Simulation summary

Task: estimate the PBEsol on HSE06 geometries result for an Ag–Li defect pair (Ag(Zn)–Li(Zn)) in zincite (zinc(II) oxide) (charge 0, spin 1, about Cs symmetry, nucleus: Ag with 4 O at 2.10 to 2.12 Å, part of the defect and with the most spin) (remark: transition-metal guests' couplings missed their lab check; the orbital term is left out, and may be large).
Answer: isotropic ¹⁰⁷Ag hyperfine coupling a 38.8 MHz and axial ¹⁰⁷Ag hyperfine coupling b (A∥ = a + 2b) -7.81 MHz

Q: What does optB86b-vdW on r²SCAN geometries give for a Co dopant on a Rh site (Co(Rh)) in rhodium silicide (RhSi) (space group Pnma) (remark: not checked against measurements)?
A: The solution energy (against bulk Co and bulk Rh) is 0.76 eV.

Q: What does r²SCAN-D4//ωB97X-D3(BJ) give for the gas-phase dissociative ionization e⁻ + WCl5(OtBu) → WCl5 + OtBu⁺ (rearranged) + 2 e⁻ (remark: not checked against measurements)?
A: The thermochemical threshold energy at 0 K is 9.06 eV.

Q: What does B3LYP-D4/C-PCM with no outer waters give for the [Cu(C6H18N4)(H2O)]2+ cation in aqueous media (square pyramidal, doublet, ligand bound by 4 amine N; ligand, in any protonation state: triethylenetetramine)?
A: The highest harmonic wavenumber is 3837 cm-1.

Q: What does LAK on r²SCAN geometries give for ZnTe:In (F-43m, N_In = 5.6×10²⁰ cm⁻³, 3.12% of Zn sites) (without spin-orbit coupling, r2SCAN+rVV10 cell size and shape kept as before doping, periodically spaced neutral dopants) (remark: not checked against measurements; the conduction band edge is ill-defined)?
A: The shift on doping of the lowest level into which the conduction band edge splits (minority spin) is -0.115 eV, the spectral weight of the lowest level into which the conduction band edge splits (minority spin) is 49 %, the shift on doping of the second-lowest level into which the conduction band edge splits (minority spin) is 0.044 eV and the spectral weight of the second-lowest level into which the conduction band edge splits (minority spin) is 49 %.

Q: What does DFT-r2SCAN give for a B–Mn defect pair (B(Ga)–Mn(Ga)) in wurtzite gallium(III) nitride (charge +1, C1 symmetry, local vibrational mode: the highest of 10) (remark: may lie within the host's longitudinal optical band)?
A: The isotope shift of the harmonic wavenumber (¹⁰B in place of ¹¹B at the defect's B) is 16.6 cm-1.

Q: What does DFT-PBEsol give for a chromium adatom on tungsten (100) (remark: the same calculation in r2SCAN+rVV10 missed its lab check on metal adatoms; a lower site may have been missed; functionals disagree on its spin)?
A: The adsorption energy from the free atom (negative if bound) is -4.443 eV.

Task: estimate the harmonic transition-state theory on optB88-vdW//rev-vdW-DF2 result for fluorine transfer to the surface (MoF4* → MoF3* + F*) on Si-terminated Mo3Si(110) with an initial Si adatom density of 17.7 nm⁻² (surface cell area 1.35 nm²) (remark: the same calculation in rev-vdW-DF2 missed its lab check on clean surfaces' barriers; an adsorbed state may be short-lived; the surface itself rearranges; the search may have missed a lower arrangement of the layer; no saddle, as the path falls straight to the products).
Answer: log10 of the backward rate constant in s⁻¹ (300 °C, per site at unit coverages) 2.0

Q: What does LAK ΔSCF on r²SCAN geometries give for an In atom (neighbours O at 2.07, 2.10, 2.34 and 2.52 Å; H at 1.80 Å; nearest metal In at 3.25 Å; 1.8 Å from the defect) at an O vacancy holding two H (charge 0; as two H on metals; the missing O was bonded to 2 In and 1 Zn; nearest metals Zn at 2.0 Å, In at 2.2 Å, In at 2.5 Å, Zn at 2.7 Å and In at 3.5 Å) in amorphous In-Zn-O with In:Zn = 5:1 (remark: not checked against measurements; a learned potential made the glass; includes a lasting rearrangement of the glass)?
A: The core-level In 3d binding-energy shift (relative to its element's mean in the defect-free film) is 0.12 eV.

Q: What does r²SCAN on HSE06 geometries give for a Tc dopant on a Si site (Tc(Si)) in low quartz (silicon dioxide) (charge 0, spin 1/2, about C2 symmetry, nucleus: O with 1 Si at 1.62 Å and 1 Tc at 1.85 Å, 1.85 Å from the atom with the most spin, mean of 2 alike) (remark: the ground state is unsure; in a test radical the isotropic part was over 25% off the all-electron value)?
A: The isotropic ¹⁷O hyperfine coupling a is -6.28 MHz and the axial ¹⁷O hyperfine coupling b (A∥ = a + 2b) is -9.23 MHz.

Task: estimate the rev-vdW-DF2 result for Ti(CH3CH(CH3)O)4 adsorbed on Si-terminated C54-TiSi2(111) precovered with 2.8 CH3CH(CH3)O per nm² (surface cell area 1.82 nm²) (remark: the surface itself rearranges; the search may have missed a lower arrangement of the layer).
Answer: net Bader charge on the adsorbate -0.09 e, work function change on adsorption 0.24 eV and highest harmonic wavenumber of the adsorbate 3028 cm-1

Task: estimate the LAK on r²SCAN geometries result for an O atom (bonded to 1 In and 2 Ga; 3.19 Å from the defect) at an O vacancy (charge 0; the missing O was bonded to 2 In and 1 Zn; nearest metals In at 1.8 Å, Zn at 2.0 Å, In at 2.1 Å, In at 3.5 Å and Ga at 3.5 Å) in amorphous In-Ga-Zn oxide (In:Ga:Zn = 4:2:3) (remark: such values missed their lab check; a learned potential made the glass).
Answer: quadrupole coupling C_Q of ¹⁷O 4.79 MHz

Q: What does rev-vdW-DF2 give for an ordered monolayer of the phosphonic acid C10H6F17O3P (R-PO(OH)2 → RPO3* + H2, R = 1H,1H,2H,2H-perfluorodecyl) on clean Ta(110) (molecules packed at 2.61 per nm², 1 to a cell) (remark: not checked against measurements)?
A: The reaction energy per molecule (from the uncoated surface and the gas, negative if favourable) is -4.51 eV, the reaction energy per area (from the uncoated surface and the gas, negative if favourable) is -11.7 eV/nm² and the work function of the uncoated surface is 5.06 eV.

Q: What does DFT-HSE06 give for O interstitial near the amorphous HfO2/amorphous Al2O3 interface (0.3 Å from interface 2 in the amorphous Al2O3 layer, with 2 Al and 1 Hf nearest neighbors at charge 0 versus 2 Al and 1 Hf at charge -2) (remark: one site in one model; this method missed its lab check)?
A: The isotropic O-17 hyperfine coupling of the atom with the most spin (charge state -1) is -77.0 MHz.

Q: What does HSE06 ΔSCF on r²SCAN+rVV10 geometries give for a Cl atom (bonded to Si, and to Al of the surface) of intact adsorbed SiMe3Cl on Al2O3(1-102) (α phase, clean surface) (surface coverage 0.82 nm⁻²) (remark: its lab check passed, but had no case like this; at best metastable, as a reacted form is lower)?
A: The core-level Cl 2p3/2 binding energy (from the vacuum level of the adsorbate-free surface, calibrated to one measured line) is 205.51 eV.

Task: estimate the r²SCAN on HSE06 geometries result for a Ge–Y defect pair (Ge(Zr)–Y(Zr)) in monoclinic zirconium dioxide (charge 0, spin 1/2, about C1 symmetry, nucleus: Zr with 7 O at 2.07 to 2.21 Å, 2.18 Å from the atom with the most spin) (remark: a lower, rearranged state exists; the isotropic part lacks core polarization; in a test radical the isotropic part was over 25% off the all-electron value).
Answer: axial ⁹¹Zr hyperfine coupling b (A∥ = a + 2b) 0.33 MHz

Task: estimate the LC-ωPBE-D3(BJ)/SMD//B3LYP-D4 with no outer waters result for the aqueous equilibrium [Ge(H2O)4]²⁺ + C6H4O2²⁻ ⇌ [Ge(C6H4O2)(H2O)] + 3 H2O (ligand, in any protonation state: catecholate) (remark: the same calculation in ωB97M-V/SMD missed its lab check; the method's mean absolute error on like measurements is 10.4 log units).
Answer: log10 of the binding constant at 25 °C 54.8

Q: What does LAK on r²SCAN geometries give for an O atom (bonded to 3 In; 3.60 Å from the defect) at two interstitial H from a split H2 (charge 0; as one H on metal and a hydroxyl; the metals nearest to either H are Zn at 1.6 Å, In at 2.7 Å, In at 2.8 Å, Zn at 2.8 Å and In at 3.1 Å) in amorphous In-Ga-Zn oxide (In:Ga:Zn = 2:1:2) (remark: such values missed their lab check; a learned potential made the glass)?
A: The quadrupole coupling C_Q of ¹⁷O is 2.82 MHz.

Task: estimate the LAK on r²SCAN geometries result for an In atom (with a share of the trapped electrons; neighbours O at 2.13, 2.13 and 2.22 Å; nearest metal Ga at 2.95 Å; 1.57 Å from the defect) at an O vacancy (charge 0; the missing O was bonded to 2 In and 1 Ga; nearest metals In at 1.6 Å, Ga at 1.7 Å, In at 2.4 Å, Zn at 3.3 Å and In at 3.6 Å) in amorphous In-Ga-Zn-O (In:Ga:Zn = 5:1:6) (remark: such values missed their lab check, which had only other elements; a learned potential made the glass; it may ionize in a larger cell).
Answer: quadrupole coupling C_Q of ¹¹⁵In 246 MHz and field-gradient asymmetry η 0.50

Task: estimate the r²SCAN+rVV10//rev-vdW-DF2 result for CHCHO* → CHCO* + H* on Rh(100) (remark: not checked against measurements).
Answer: reaction energy (each species adsorbed separately) -0.09 eV

Task: estimate the r²SCAN ΔSCF result for a Zn atom (with a share of the trapped electrons; neighbours O at 2.01, 2.02, 2.10 and 2.45 Å; nearest metal Zn at 2.61 Å; 1.61 Å from the defect) at an O vacancy (charge 0; the missing O was bonded to 4 Zn; nearest metals Zn at 1.5 Å, Zn at 1.6 Å, Zn at 1.9 Å, Zn at 2.2 Å and Zn at 3.1 Å) in amorphous Ga-Zn-O with Ga:Zn = 1:2 (remark: not checked against measurements; a learned potential made the glass).
Answer: core-level Zn 2p binding-energy shift (relative to its element's mean in the defect-free film) 0.30 eV

Task: estimate the DD-PBE0 on HSE06 geometries result for a Nb dopant on a Ga site (Nb(Ga)) in β-gallium(III) oxide (charge +1, spin 1/2, on the Ga site with 6 O at a mean 2.00 Å, about Cs symmetry, nucleus: O with 3 Ga at 1.88 to 2.08 Å and 1 Nb at 2.14 Å, 2.14 Å from the atom with the most spin, mean of 2 alike).
Answer: isotropic ¹⁷O hyperfine coupling a 0.20 MHz, axial ¹⁷O hyperfine coupling b (A∥ = a + 2b) -2.51 MHz, quadrupole coupling eQVzz/h of ¹⁷O -2.53 MHz and net spin on the atom (in its Voronoi cell) 0.033 electrons

Q: What does RPBE//r²SCAN+rVV10 give for the removal of one surface atom as H2O(g) on (010)-oriented α-MoO3 with 1.5 HCl/nm² adsorbed on a previously adsorbate-free surface (1.29 nm² surface cell) (remark: not checked against measurements; an upper bound; the slab may be too thin)?
A: The removal energy (at the easiest site found, with any ligands taken from the surface) is 1.24 eV.

Q: What does HISS give for an Y–H defect pair (Y(Hf)–H(i)) in monoclinic hafnia (M_tot = 1 μ_B at q = -1, M_tot = 0 μ_B at q = -2, metastable state at q = -2) (remark: one charge is never the lowest (negative U); a lower electronic state was found; the pair isn't bound at some charges; such barriers missed their lab check, and real ones can be far lower)?
A: The classical capture barrier from the configuration-coordinate curves (electron capture at charge -1) is 0.19 eV and the Marcus capture barrier (electron capture at charge -1) is 0.18 eV.

Q: What does HISS give for a vacancy on the Si site near the interface of the HfO2/SiO2 layers on Si(001) (interface 1: upper (001) face of Si next to SiO2, distance into Si: 4.4 Å, site coordination: 4 Si) (remark: one site in one model; shallow levels aren't counted; the defect moves or rebonds away from this site; a nearby site is lower; a lower state of another sort isn't counted; a broken-symmetry spin state)?
A: The stable charge with the Fermi level at the VBM of Si is 2 e and the stable charge with the Fermi level at the CBM of Si is -2 e.

Task: estimate the rev-vdW-DF2 on r²SCAN+rVV10 geometries result for the reaction Si-C + HCl → Si-Cl + H-C of one molecule with one Si-C bond in amorphous SiOCN with 11% H (modelled as Si40O40N18C10H14) (at the bond with the lowest transition state found) (remark: barely checked against measurements; the glass is a bond-switching model; probably about 0.2 eV too low, to judge by coupled cluster on molecules; a higher saddle may lie on the way).
Answer: activation barrier (from the molecule's lowest state beside the bond) 0.86 eV

Task: estimate the DD-r²SCAN result for a Co dopant on a Hf site (Co(Hf)) in hafnon (hafnium orthosilicate) (total magnetization (μB): 5 for q = 0, 4 for q = -1) (remark: the carrier moves to other atoms on the way, and a lower barrier may exist; such barriers missed their lab check, and real ones can be far lower).
Answer: classical capture barrier from the configuration-coordinate curves (hole capture at charge -1) 0.15 eV and Marcus capture barrier (hole capture at charge -1) 0.02 eV

Q: What does a collision-limit estimate on PBE0-D3(BJ) give for the gas-phase reaction Hf(OH)(OMe)3 → Hf(OMe)3 + OH (remark: not checked against measurements)?
A: The log10 of an upper bound on the high-pressure rate constant in s⁻¹ (200 °C) is -39.6, the log10 of an upper bound on the high-pressure rate constant in s⁻¹ (300 °C) is -29.6 and the log10 of an upper bound on the high-pressure rate constant in s⁻¹ (400 °C) is -22.6.

Task: estimate the transition-state theory with Eckart tunneling on CCSD(T)//ωB97X-D3(BJ) result for the gas-phase addition reaction of WO2Cl2 with HCOOH giving WO(HCOO)(OH)Cl2 (remark: not checked against measurements; part of the path wasn't followed, so the barrier may be higher; overstated, as the saddle lies below the reactants; may be far slower at low pressure; its basis overbinds saddles with such heavy atoms, so the barrier is probably too low).
Answer: log10 of the rate constant in cm³ molecule⁻¹ s⁻¹ (100 °C, high-pressure limit) -12.9, log10 of the rate constant in cm³ molecule⁻¹ s⁻¹ (200 °C, high-pressure limit) -13.5, log10 of the rate constant in cm³ molecule⁻¹ s⁻¹ (300 °C, high-pressure limit) -13.7 and log10 of the rate constant in cm³ molecule⁻¹ s⁻¹ (400 °C, high-pressure limit) -13.9

Task: estimate the rev-vdW-DF2 result for the reaction MoO(acac)2* → Mo(acac)2* + O* on Mo(111) (acac: acetylacetonate) (remark: this method missed its lab check).
Answer: activation barrier from the adsorbed reactant 0.65 eV

Task: estimate the ωB97M-V/SMD//B3LYP-D4 result for the first transition state in the aqueous cleavage of the Si-O bond of Si(OH)3-OB(OH)3⁻ (a cluster model of borosilicate glass) by HF2⁻ with NH4⁺ (3 further explicit waters, etchant at 1 mol/L, its parts already together, associative path; at this point: Si-F forms).
Answer: Si-O Wiberg bond order (bond to the leaving group) 0.74, intrinsic atomic orbital charge on the central Si 1.91 e, intrinsic atomic orbital charge on the leaving O -0.90 e and Si-F Wiberg bond order (forming bond) 0.20

Task: estimate the DFT-r2SCAN result for C_O-F complex near the a-SiO2/a-InGaZnO4 interface (z = 1.7 Å into amorphous InGaZnO4, with z = 0 at interface 1) (remark: one site in one model; shallow levels aren't counted; includes a wider rearrangement of the stack).
Answer: stable charge across the gap of amorphous InGaZnO4 5 e